MEAM (force field) gives orthorhombic Ag5Cu (Amm2) a G_Hill of 34.10 GPa, a polycrystalline Young's modulus (Hill) of 93.26 GPa, a VRH Poisson's ratio of 0.367, a polycrystalline longitudinal sound velocity of 3.956 km s⁻¹, a polycrystalline transverse sound velocity of 1.811 km s⁻¹ and a θD from elastic constants of 240.9 K.

PET-OMAD-S (machine-learned potential) predicts that Pd3AuP8 (R-3) has a G_Hill of 70.46 GPa, a polycrystalline Young's modulus (Hill) of 181.7 GPa, an elastic stiffness c11 of 229.2 GPa, an elastic stiffness c12 of 89.70 GPa, an elastic stiffness c13 of 108.4 GPa and an elastic stiffness c33 of 221.4 GPa.

PET-MAD-S 1.6 (machine-learned potential) gives orthorhombic ordered Ta1.5Nb2.5W3 (Amm2) a G_Hill of 61.51 GPa, a polycrystalline Young's modulus (Hill) of 163.6 GPa, a highest phonon frequency at q = 0 for the cell used in the calculation of 204.9 cm-1, an enthalpy of mixing ΔH_mix from the I4/mmm end members Ta4W3 and Nb4W3 of -1.134 meV per atom, a VRH Poisson's ratio of 0.330 and a polycrystalline longitudinal sound velocity of 4.074 km s⁻¹.

hybrid DFT (HSE06) gives monoclinic MgZn2V2O8 (C2/m) a G_Hill of 56.68 GPa, a polycrystalline Young's modulus (Hill) of 148.0 GPa, an enthalpy of mixing ΔH_mix from the R-3m end members Mg3V2O8 and Zn3V2O8 of -1.646 meV per atom, a VRH Poisson's ratio of 0.306, a polycrystalline longitudinal sound velocity of 6.758 km s⁻¹ and a polycrystalline transverse sound velocity of 3.575 km s⁻¹.

MACE-MPA-0 (machine-learned potential) gives monoclinic Mn4FeNi5 (P2/m) a G_Hill of 73.59 GPa, a polycrystalline Young's modulus (Hill) of 191.5 GPa, a highest phonon frequency at q = 0 for the cell used in the calculation of 259.7 cm-1, an enthalpy of mixing ΔH_mix from the R-3m end members Mn2Fe3 and Mn2Ni3 of -8.139 meV per atom, a VRH Poisson's ratio of 0.301 and a polycrystalline longitudinal sound velocity of 5.521 km s⁻¹.

PET-MAD-S 1.6 (machine-learned potential) gives Fr2Na3LiP2 (Pm) a G_Hill of 6.75 GPa, a polycrystalline Young's modulus (Hill) of 18.05 GPa, a highest phonon frequency at q = 0 for the cell used in the calculation of 310.1 cm-1, an enthalpy of mixing ΔH_mix from the Pmmn end members FrNa2P and FrLi2P of 27.81 meV per atom, a VRH Poisson's ratio of 0.336 and a polycrystalline longitudinal sound velocity of 2.629 km s⁻¹.

EAM (force field) gives rhombohedral CoPd2Ni4 (R3m) a G_Hill of 57.78 GPa, a polycrystalline Young's modulus (Hill) of 154.0 GPa, an elastic stiffness c11 of 247.7 GPa, an elastic stiffness c12 of 114.0 GPa, an elastic stiffness c13 of 97.39 GPa and an elastic stiffness c33 of 270.1 GPa.

MACE-MPA-0 (machine-learned potential) gives orthorhombic MgHg2Te3 (Cmc2_1) a G_Hill of 13.29 GPa, a polycrystalline Young's modulus (Hill) of 35.29 GPa, a VRH Poisson's ratio of 0.328, a polycrystalline longitudinal sound velocity of 2.900 km s⁻¹, a polycrystalline transverse sound velocity of 1.467 km s⁻¹ and a θD from elastic constants of 148.0 K.

hybrid DFT (HSE06) gives triclinic MgHg2SSe2 (P1) a G_Hill of 17.14 GPa, a polycrystalline Young's modulus (Hill) of 46.37 GPa, a VRH Poisson's ratio of 0.353, a polycrystalline longitudinal sound velocity of 3.464 km s⁻¹, a polycrystalline transverse sound velocity of 1.653 km s⁻¹ and a θD from elastic constants of 184.1 K.

PET-MAD-S 1.6 (machine-learned potential) predicts that trigonal SrSn2Ge2 (P-3m1) has a G_Hill of 11.70 GPa, a polycrystalline Young's modulus (Hill) of 32.09 GPa, an elastic stiffness c11 of 59.43 GPa, an elastic stiffness c12 of 54.47 GPa, an elastic stiffness c13 of 19.61 GPa and an elastic stiffness c33 of 69.84 GPa.

PET-MAD-S 1.6 (machine-learned potential) predicts that tetragonal RhZn8 (I4/mmm) (remark: doubtful: it relaxed to a cell whose proportions differ from the given one's by over 8%) has a G_Hill of 23.16 GPa, a polycrystalline Young's modulus (Hill) of 64.43 GPa, an elastic stiffness c11 of 107.4 GPa, an elastic stiffness c12 of 96.09 GPa, an elastic stiffness c13 of 92.55 GPa and an elastic stiffness c33 of 110.2 GPa.

SevenNet-l3i5 (machine-learned potential) predicts that BaSrCa4P2Sb2 (I4mm) has a G_Hill of 9.68 GPa, a polycrystalline Young's modulus (Hill) of 25.60 GPa, a highest phonon frequency at q = 0 for the cell used in the calculation of 332.6 cm-1, an enthalpy of mixing ΔH_mix from the P4mm end members BaCa2PSb and SrCa2PSb of -1.207 meV per atom, a VRH Poisson's ratio of 0.323 and a polycrystalline longitudinal sound velocity of 3.494 km s⁻¹.

MACE-MPA-0 (machine-learned potential) gives rhombohedral Ba3Ca3AsP5 (R3) a G_Hill of 26.27 GPa, a polycrystalline Young's modulus (Hill) of 65.98 GPa, a highest phonon frequency at q = 0 for the cell used in the calculation of 293.6 cm-1, an enthalpy of mixing ΔH_mix from the P-6m2 end members BaCaAs2 and BaCaP2 of 5.564 meV per atom, a VRH Poisson's ratio of 0.256 and a polycrystalline longitudinal sound velocity of 4.703 km s⁻¹.

DFT (r2SCAN) gives trigonal FrAgSnCl6 (P312) a G_Hill of 3.99 GPa, a polycrystalline Young's modulus (Hill) of 10.93 GPa, an elastic stiffness c11 of 22.36 GPa, an elastic stiffness c12 of 14.56 GPa, an elastic stiffness c13 of 9.80 GPa and an elastic stiffness c33 of 17.26 GPa.

SevenNet-0 (machine-learned potential) predicts that tetragonal CaAgCu4 (I-4m2) has a G_Hill of 31.59 GPa, a polycrystalline Young's modulus (Hill) of 85.43 GPa, an elastic stiffness c11 of 132.2 GPa, an elastic stiffness c12 of 78.45 GPa, an elastic stiffness c44 of 35.20 GPa and a VRH Poisson's ratio of 0.352.

PET-OMat-S (machine-learned potential) predicts that tetragonal Co3Pd (I4/mmm) has a G_Hill of 77.68 GPa, a polycrystalline Young's modulus (Hill) of 200.2 GPa, an elastic stiffness c11 of 213.8 GPa, an elastic stiffness c12 of 133.9 GPa, an elastic stiffness c13 of 123.6 GPa and an elastic stiffness c33 of 232.5 GPa.